[HSE06+SOC] C₆H₁₂Li₂O₁₂S₂ in P-1, electrons in the conduction band (remark: The electrons are so heavy that they may hop rather than move in bands, which the calculation assumes): Seebeck coefficient S at T = 600 K and doping concentration 1e+18 cm⁻³ = -747 uV/K, Seebeck coefficient S at T = 600 K and doping concentration 1e+19 cm⁻³ = -548 uV/K, Seebeck coefficient S at T = 600 K and doping concentration 1e+20 cm⁻³ = -349 uV/K, Seebeck coefficient S at T = 600 K and doping concentration 1e+21 cm⁻³ = -141 uV/K
[HSE06+SOC] pyrochlore Sc2Si2O7 in Fd-3m, electrons: Seebeck coefficient S at T = 600 K and doping concentration 1e+18 cm⁻³ = -849 uV/K, Seebeck coefficient S at T = 600 K and doping concentration 1e+19 cm⁻³ = -650 uV/K, Seebeck coefficient S at T = 600 K and doping concentration 1e+20 cm⁻³ = -452 uV/K, Seebeck coefficient S at T = 600 K and doping concentration 1e+21 cm⁻³ = -259 uV/K
[HSE06+SOC] Bi₂Se₃O₁₀ in C2/c, electrons in the conduction band: Seebeck coefficient S at T = 600 K and doping concentration 1e+18 cm⁻³ = -738 uV/K, Seebeck coefficient S at T = 600 K and doping concentration 1e+19 cm⁻³ = -540 uV/K, Seebeck coefficient S at T = 600 K and doping concentration 1e+20 cm⁻³ = -342 uV/K, Seebeck coefficient S at T = 600 K and doping concentration 1e+21 cm⁻³ = -153 uV/K
[HSE06+SOC] chalcopyrite zinc germanium diarsenide, electrons in the conduction band: Seebeck coefficient S at T = 600 K and doping concentration 1e+18 cm⁻³ = -296 uV/K, Seebeck coefficient S at T = 600 K and doping concentration 1e+19 cm⁻³ = -192 uV/K, Seebeck coefficient S at T = 600 K and doping concentration 1e+20 cm⁻³ = -147 uV/K
[HSE06+SOC] Sr₂Sb₂O₂Se₃ in C2/m, electrons in the conduction band: Seebeck coefficient S at T = 600 K and doping concentration 1e+18 cm⁻³ = -587 uV/K, Seebeck coefficient S at T = 600 K and doping concentration 1e+19 cm⁻³ = -391 uV/K, Seebeck coefficient S at T = 600 K and doping concentration 1e+20 cm⁻³ = -207 uV/K, Seebeck coefficient S at T = 600 K and doping concentration 1e+21 cm⁻³ = -72 uV/K
[r²SCAN+SOC] ScAgS₂ in P-3m1, hole-type charge carriers (remark: The undoped crystal's own electrons and holes change the coefficient by 10 μV/K or more up to 10¹⁸ per cm³ at 900 K, and the second set's often at heavier doping and lower temperature too. Those values hang on the gap, and on giving electrons and holes the same relaxation time. r2SCAN usually makes a gap too narrow. HSE06 gives these bands a gap of 1.91 eV): Seebeck coefficient S at T = 600 K and doping concentration 1e+18 cm⁻³ = 716 uV/K, Seebeck coefficient S at T = 600 K and doping concentration 1e+19 cm⁻³ = 518 uV/K, Seebeck coefficient S at T = 600 K and doping concentration 1e+20 cm⁻³ = 329 uV/K, Seebeck coefficient S at T = 600 K and doping concentration 1e+21 cm⁻³ = 157 uV/K
[r²SCAN+SOC] TaZrBa₂S₆ in P2₁/c, electrons in the conduction band (remark: The undoped crystal's own electrons and holes change the coefficient by 10 μV/K or more up to 10²¹ per cm³ at 300 K, up to 10²¹ at 600 K and up to 10²¹ at 900 K, and the second set's often at heavier doping and lower temperature too. Those values hang on the overlap, and on giving electrons and holes the same relaxation time. r2SCAN can close a real gap. HSE06 gives these bands no gap): Seebeck coefficient S at T = 600 K and doping concentration 1e+18 cm⁻³ = -20 uV/K, Seebeck coefficient S at T = 600 K and doping concentration 1e+19 cm⁻³ = -20 uV/K, Seebeck coefficient S at T = 600 K and doping concentration 1e+20 cm⁻³ = -20 uV/K, Seebeck coefficient S at T = 600 K and doping concentration 1e+21 cm⁻³ = -16 uV/K
[r²SCAN+SOC] AgInSe₂ (silver indium diselenide) in R-3m, hole-type charge carriers (remark: The undoped crystal's own electrons and holes change the coefficient by 10 μV/K or more up to 10²¹ per cm³ at 300 K, up to 10²¹ at 600 K and up to 10²¹ at 900 K, and the second set's often at heavier doping and lower temperature too. Those values hang on the overlap, and on giving electrons and holes the same relaxation time. r2SCAN can close a real gap. HSE06 gives these bands a gap of 0.15 eV): Seebeck coefficient S at T = 600 K and doping concentration 1e+18 cm⁻³ = 38 uV/K, Seebeck coefficient S at T = 600 K and doping concentration 1e+19 cm⁻³ = 40 uV/K, Seebeck coefficient S at T = 600 K and doping concentration 1e+20 cm⁻³ = 56 uV/K, Seebeck coefficient S at T = 600 K and doping concentration 1e+21 cm⁻³ = 115 uV/K
[HSE06+SOC] ordered CaTe₀.₈S₀.₂ in Immm, electrons in the conduction band: Seebeck coefficient S at T = 600 K and doping concentration 1e+18 cm⁻³ = -570 uV/K, Seebeck coefficient S at T = 600 K and doping concentration 1e+19 cm⁻³ = -373 uV/K, Seebeck coefficient S at T = 600 K and doping concentration 1e+20 cm⁻³ = -184 uV/K, Seebeck coefficient S at T = 600 K and doping concentration 1e+21 cm⁻³ = -59 uV/K
[r²SCAN+SOC] Hf₃Sr₂O₈ in C2/m, electrons in the conduction band: Seebeck coefficient S at T = 600 K and doping concentration 1e+18 cm⁻³ = -681 uV/K, Seebeck coefficient S at T = 600 K and doping concentration 1e+19 cm⁻³ = -483 uV/K, Seebeck coefficient S at T = 600 K and doping concentration 1e+20 cm⁻³ = -289 uV/K, Seebeck coefficient S at T = 600 K and doping concentration 1e+21 cm⁻³ = -122 uV/K
[HSE06+SOC] Au₂BaS₂ in I4₁/amd, hole-type charge carriers: Seebeck coefficient S at T = 600 K and doping concentration 1e+18 cm⁻³ = 654 uV/K, Seebeck coefficient S at T = 600 K and doping concentration 1e+19 cm⁻³ = 457 uV/K, Seebeck coefficient S at T = 600 K and doping concentration 1e+20 cm⁻³ = 264 uV/K, Seebeck coefficient S at T = 600 K and doping concentration 1e+21 cm⁻³ = 91 uV/K
[r²SCAN+SOC] VCu₃Te₃Se in R3m, hole-type charge carriers (remark: The undoped crystal's own electrons and holes change the coefficient by 10 μV/K or more up to 10¹⁸ per cm³ at 600 K and up to 10¹⁹ at 900 K, and the second set's often at heavier doping and lower temperature too. Those values hang on the gap, and on giving electrons and holes the same relaxation time. r2SCAN usually makes a gap too narrow. HSE06 gives these bands a gap of 1.03 eV): Seebeck coefficient S at T = 600 K and doping concentration 1e+18 cm⁻³ = 454 uV/K, Seebeck coefficient S at T = 600 K and doping concentration 1e+19 cm⁻³ = 313 uV/K, Seebeck coefficient S at T = 600 K and doping concentration 1e+20 cm⁻³ = 162 uV/K, Seebeck coefficient S at T = 600 K and doping concentration 1e+21 cm⁻³ = 87 uV/K
[HSE06+SOC] BaTe₂ (barium ditelluride) in I4/mcm, electrons in the conduction band: Seebeck coefficient S at T = 600 K and doping concentration 1e+18 cm⁻³ = -675 uV/K, Seebeck coefficient S at T = 600 K and doping concentration 1e+19 cm⁻³ = -477 uV/K, Seebeck coefficient S at T = 600 K and doping concentration 1e+20 cm⁻³ = -286 uV/K, Seebeck coefficient S at T = 600 K and doping concentration 1e+21 cm⁻³ = -130 uV/K
[r²SCAN+SOC] HfGeO₄ (hafnium germanate) in I4₁/a, hole-type charge carriers: Seebeck coefficient S at T = 600 K and doping concentration 1e+18 cm⁻³ = 843 uV/K, Seebeck coefficient S at T = 600 K and doping concentration 1e+19 cm⁻³ = 645 uV/K, Seebeck coefficient S at T = 600 K and doping concentration 1e+20 cm⁻³ = 447 uV/K, Seebeck coefficient S at T = 600 K and doping concentration 1e+21 cm⁻³ = 250 uV/K
[r²SCAN+SOC] Sr₃Se₂S in P-3m1, electrons in the conduction band: Seebeck coefficient S at T = 600 K and doping concentration 1e+18 cm⁻³ = -583 uV/K, Seebeck coefficient S at T = 600 K and doping concentration 1e+19 cm⁻³ = -386 uV/K, Seebeck coefficient S at T = 600 K and doping concentration 1e+20 cm⁻³ = -197 uV/K, Seebeck coefficient S at T = 600 K and doping concentration 1e+21 cm⁻³ = -60 uV/K
[r²SCAN+SOC] brushite CaHPO₄·2H₂O, hole-type charge carriers (remark: The holes are so heavy that they may hop rather than move in bands, which the calculation assumes): Seebeck coefficient S at T = 600 K and doping concentration 1e+18 cm⁻³ = 826 uV/K, Seebeck coefficient S at T = 600 K and doping concentration 1e+19 cm⁻³ = 628 uV/K, Seebeck coefficient S at T = 600 K and doping concentration 1e+20 cm⁻³ = 429 uV/K, Seebeck coefficient S at T = 600 K and doping concentration 1e+21 cm⁻³ = 228 uV/K
[HSE06+SOC] Sb₂S₃ (antimony(III) sulfide) in C2/m, hole-type charge carriers: Seebeck coefficient S at T = 600 K and doping concentration 1e+18 cm⁻³ = 698 uV/K, Seebeck coefficient S at T = 600 K and doping concentration 1e+19 cm⁻³ = 500 uV/K, Seebeck coefficient S at T = 600 K and doping concentration 1e+20 cm⁻³ = 303 uV/K, Seebeck coefficient S at T = 600 K and doping concentration 1e+21 cm⁻³ = 109 uV/K
[HSE06+SOC] BaCaMgTe3 in Cmcm, holes: Seebeck coefficient S at T = 600 K and doping concentration 1e+18 cm⁻³ = 564 uV/K, Seebeck coefficient S at T = 600 K and doping concentration 1e+19 cm⁻³ = 370 uV/K, Seebeck coefficient S at T = 600 K and doping concentration 1e+20 cm⁻³ = 198 uV/K, Seebeck coefficient S at T = 600 K and doping concentration 1e+21 cm⁻³ = 69 uV/K
[HSE06+SOC] TlSe-type thallium monosulfide, hole-type charge carriers: Seebeck coefficient S at T = 600 K and doping concentration 1e+18 cm⁻³ = 500 uV/K, Seebeck coefficient S at T = 600 K and doping concentration 1e+19 cm⁻³ = 304 uV/K, Seebeck coefficient S at T = 600 K and doping concentration 1e+20 cm⁻³ = 128 uV/K
[r²SCAN+SOC] ZnSeO₃ (zinc selenite) in Pnma, electrons in the conduction band: Seebeck coefficient S at T = 600 K and doping concentration 1e+18 cm⁻³ = -690 uV/K, Seebeck coefficient S at T = 600 K and doping concentration 1e+19 cm⁻³ = -492 uV/K, Seebeck coefficient S at T = 600 K and doping concentration 1e+20 cm⁻³ = -298 uV/K, Seebeck coefficient S at T = 600 K and doping concentration 1e+21 cm⁻³ = -128 uV/K
[r²SCAN+SOC] Bi₂SeS₂ in Immm, electrons in the conduction band (remark: The undoped crystal's own electrons and holes change the coefficient by 10 μV/K or more up to 10¹⁹ per cm³ at 600 K and up to 10¹⁹ at 900 K, and the second set's often at heavier doping and lower temperature too. Those values hang on the gap, and on giving electrons and holes the same relaxation time. r2SCAN usually makes a gap too narrow. HSE06 gives these bands a gap of 0.41 eV): Seebeck coefficient S at T = 600 K and doping concentration 1e+18 cm⁻³ = -143 uV/K, Seebeck coefficient S at T = 600 K and doping concentration 1e+19 cm⁻³ = -304 uV/K, Seebeck coefficient S at T = 600 K and doping concentration 1e+20 cm⁻³ = -158 uV/K, Seebeck coefficient S at T = 600 K and doping concentration 1e+21 cm⁻³ = -56 uV/K
[r²SCAN+SOC] InGeSe₃ in P-31m, hole-type charge carriers (remark: The undoped crystal's own electrons and holes change the coefficient by 10 μV/K or more up to 10¹⁸ per cm³ at 900 K, and the second set's often at heavier doping and lower temperature too. Those values hang on the gap, and on giving electrons and holes the same relaxation time. r2SCAN usually makes a gap too narrow. HSE06 gives these bands a gap of 1.38 eV): Seebeck coefficient S at T = 600 K and doping concentration 1e+18 cm⁻³ = 683 uV/K, Seebeck coefficient S at T = 600 K and doping concentration 1e+19 cm⁻³ = 484 uV/K, Seebeck coefficient S at T = 600 K and doping concentration 1e+20 cm⁻³ = 287 uV/K, Seebeck coefficient S at T = 600 K and doping concentration 1e+21 cm⁻³ = 107 uV/K
[r²SCAN+SOC] Pt₃CaO₆ in Cmmm, hole-type charge carriers (remark: The undoped crystal's own electrons and holes change the coefficient by 10 μV/K or more up to 10¹⁸ per cm³ at 300 K, up to 10²⁰ at 600 K and up to 10²⁰ at 900 K, and the second set's often at heavier doping and lower temperature too. Those values hang on the gap, and on giving electrons and holes the same relaxation time. r2SCAN usually makes a gap too narrow. HSE06 gives these bands a gap of 1.02 eV): Seebeck coefficient S at T = 600 K and doping concentration 1e+18 cm⁻³ = 211 uV/K, Seebeck coefficient S at T = 600 K and doping concentration 1e+19 cm⁻³ = 235 uV/K, Seebeck coefficient S at T = 600 K and doping concentration 1e+20 cm⁻³ = 284 uV/K, Seebeck coefficient S at T = 600 K and doping concentration 1e+21 cm⁻³ = 106 uV/K
[HSE06+SOC] vacancy-ordered double perovskite cesium titanium(IV) chloride, electrons in the conduction band: Seebeck coefficient S at T = 600 K and doping concentration 1e+18 cm⁻³ = -800 uV/K, Seebeck coefficient S at T = 600 K and doping concentration 1e+19 cm⁻³ = -601 uV/K, Seebeck coefficient S at T = 600 K and doping concentration 1e+20 cm⁻³ = -403 uV/K, Seebeck coefficient S at T = 600 K and doping concentration 1e+21 cm⁻³ = -206 uV/K
[r²SCAN+SOC] Sb₃O₄F in P2₁/c, hole-type charge carriers: Seebeck coefficient S at T = 600 K and doping concentration 1e+18 cm⁻³ = 657 uV/K, Seebeck coefficient S at T = 600 K and doping concentration 1e+19 cm⁻³ = 459 uV/K, Seebeck coefficient S at T = 600 K and doping concentration 1e+20 cm⁻³ = 265 uV/K, Seebeck coefficient S at T = 600 K and doping concentration 1e+21 cm⁻³ = 108 uV/K
[HSE06+SOC] AuScSi in P-6m2, hole-type charge carriers: Seebeck coefficient S at T = 600 K and doping concentration 1e+18 cm⁻³ = -3 uV/K, Seebeck coefficient S at T = 600 K and doping concentration 1e+19 cm⁻³ = -2 uV/K, Seebeck coefficient S at T = 600 K and doping concentration 1e+20 cm⁻³ = 3 uV/K, Seebeck coefficient S at T = 600 K and doping concentration 1e+21 cm⁻³ = 14 uV/K
[r²SCAN+SOC] Mg2Al2Te2Se3 in P-3m1, electrons: Seebeck coefficient S at T = 600 K and doping concentration 1e+18 cm⁻³ = -598 uV/K, Seebeck coefficient S at T = 600 K and doping concentration 1e+19 cm⁻³ = -400 uV/K, Seebeck coefficient S at T = 600 K and doping concentration 1e+20 cm⁻³ = -211 uV/K, Seebeck coefficient S at T = 600 K and doping concentration 1e+21 cm⁻³ = -69 uV/K
[r²SCAN+SOC] GaInSr₂O₅ in Cmc2₁, electrons in the conduction band: Seebeck coefficient S at T = 600 K and doping concentration 1e+18 cm⁻³ = -442 uV/K, Seebeck coefficient S at T = 600 K and doping concentration 1e+19 cm⁻³ = -249 uV/K, Seebeck coefficient S at T = 600 K and doping concentration 1e+20 cm⁻³ = -92 uV/K
[HSE06+SOC] InSe (indium(II) selenide) in I4/mmm, hole-type charge carriers: Seebeck coefficient S at T = 600 K and doping concentration 1e+18 cm⁻³ = -20 uV/K, Seebeck coefficient S at T = 600 K and doping concentration 1e+19 cm⁻³ = 78 uV/K, Seebeck coefficient S at T = 600 K and doping concentration 1e+20 cm⁻³ = 157 uV/K, Seebeck coefficient S at T = 600 K and doping concentration 1e+21 cm⁻³ = 69 uV/K
[r²SCAN+SOC] CaGe(BO3)2 in R-3, holes: Seebeck coefficient S at T = 600 K and doping concentration 1e+18 cm⁻³ = 869 uV/K, Seebeck coefficient S at T = 600 K and doping concentration 1e+19 cm⁻³ = 671 uV/K, Seebeck coefficient S at T = 600 K and doping concentration 1e+20 cm⁻³ = 472 uV/K, Seebeck coefficient S at T = 600 K and doping concentration 1e+21 cm⁻³ = 276 uV/K
[r²SCAN+SOC] Pt₂RbSe₃ in R-3m, hole-type charge carriers (remark: The undoped crystal's own electrons and holes change the coefficient by 10 μV/K or more up to 10¹⁹ per cm³ at 900 K, and the second set's often at heavier doping and lower temperature too. Those values, of which some even have their sign reversed, hang on the gap, and on giving electrons and holes the same relaxation time. r2SCAN usually makes a gap too narrow. HSE06 gives these bands a gap of 1.53 eV): Seebeck coefficient S at T = 600 K and doping concentration 1e+18 cm⁻³ = 710 uV/K, Seebeck coefficient S at T = 600 K and doping concentration 1e+19 cm⁻³ = 514 uV/K, Seebeck coefficient S at T = 600 K and doping concentration 1e+20 cm⁻³ = 317 uV/K, Seebeck coefficient S at T = 600 K and doping concentration 1e+21 cm⁻³ = 135 uV/K
[r²SCAN+SOC] BaSc2(SeO3)4 in P-1, electrons: Seebeck coefficient S at T = 600 K and doping concentration 1e+18 cm⁻³ = -762 uV/K, Seebeck coefficient S at T = 600 K and doping concentration 1e+19 cm⁻³ = -563 uV/K, Seebeck coefficient S at T = 600 K and doping concentration 1e+20 cm⁻³ = -365 uV/K, Seebeck coefficient S at T = 600 K and doping concentration 1e+21 cm⁻³ = -170 uV/K